Calculated properties

Compound	Case	Theory	Remark	Result
reaction N2H4* + F* → NH2NH* + HF* on Mo(110) precovered with 7.1 F per nm²	periodic surface cell of 1.12 square nanometres	harmonic transition-state theory on r²SCAN+rVV10//rev-vdW-DF2	the same calculation in rev-vdW-DF2 missed its lab check on clean surfaces' barriers; the layer rearranges into a higher form than its reference, and a lower one may exist; an adsorbed state may be short-lived	log10 of the reverse rate constant in s⁻¹ at 300 °C, per site at unit coverages 10.9
loss of F⁻ from SnFCl2 on gas-phase electron attachment to leave neutral SnCl2	-	CCSD(T)//ωB97X-D3(BJ)	not checked against measurements	0 K thermochemical limit for the reaction -0.48 eV
an isolated pair of neutral B and Si atoms	lowest electronic state found, spin-unrestricted	scalar-relativistic r²SCAN	-	N↑ − N↓ at 0.07 Å separation 1; N↑ − N↓ at 0.1 Å separation 1; N↑ − N↓ at 0.125 Å separation 1; N↑ − N↓ at 0.15 Å separation 1; N↑ − N↓ at 0.2 Å separation 1; N↑ − N↓ at 0.25 Å separation 1
gaseous TeS2	name: tellurium disulfide	B2GP-PLYP-D3(BJ)//ωB97X-D3(BJ)	not checked against measurements; spin-contaminated	vertical ionization potential 9.58 eV
clean Co(0001)	MoCl5 adsorbed on a full inhibitor layer of acetylacetone (enol) (bound by Hacac → C5H7O2* + ½ H2; 2.7 per nm²), less one molecule per cell,, 1.47 nm² periodic slab model	transition-state theory on rev-vdW-DF2//r²SCAN+rVV10	not checked against measurements; the inhibitors move aside, over an unknown barrier; with estimated vibrations	Arrhenius desorption activation energy of the intact molecule at 400 °C 3.85 eV; decadic logarithm of the molecular desorption rate constant in s⁻¹ at 250 °C -19.2; decadic logarithm of the molecular desorption rate constant in s⁻¹ at 400 °C -10.9; decadic logarithm of the molecular desorption rate constant in s⁻¹ at 550 °C -5.7
amorphous Si3N4 surface with 4.3 NH2 nm⁻² and 4.3 NH nm⁻²	reaction RuO4 → RuO4* (in which the surface's Si-N bond parts) at a full inhibitor layer of hexafluoroacetylacetone (enol) (bound by Hhfac + NH2* → C5HO2F6* + NH3; 1.7 per nm²), lateral cell area 1.16 nm², under 10 Pa of gas	transition-state theory on HSE06-D3(BJ)//r²SCAN+rVV10	not checked against measurements; a structure isn't fully relaxed; from a constrained structure, not a true saddle; its edge-sharing tetrahedra may be unusually reactive; one patch of a glass that a learned potential made; the slab has a lower form; with estimated vibrations	log k (base 10, k in s⁻¹) for the surface reaction from the adsorbed state at 250 °C -10.8
amorphous In-Zn-O with In:Zn = 1:1	In atom (with a share of the trapped electrons; neighbours O at 2.09, 2.13, 2.22 and 2.39 Å; nearest metal Zn at 2.88 Å; 4.98 Å from the defect) at interstitial H (charge -1; as a hydroxyl; nearest metals Zn at 2.2 Å, Zn at 2.4 Å, In at 2.6 Å, In at 2.6 Å and In at 2.7 Å)	r²SCAN	a learned potential made the glass; metals trap two of the electrons, and in HSE06 such forms are almost never as stable as charge +1; includes a lasting rearrangement of the glass	gain ΔNs in sphere-integrated s-state occupation, referenced to the same atom in the defect-free system 0.07
the gas-phase reaction Cu(hfac)(py) → Cu(hfac) + pyridine	hfac: hexafluoroacetylacetonato, py: pyridine	PBE0-D3(BJ)	-	Cu-N bond length to the leaving ligand in the reactant 1.888 Å; Wiberg-Mayer bond order to the leaving group (total) 0.36; relaxed force constant of the breaking bond 175 N/m; net Bader charge on the leaving group in the reactant 0.13 e; electronic dissociation energy with fragments kept at their geometries in the reactant 190 kJ/mol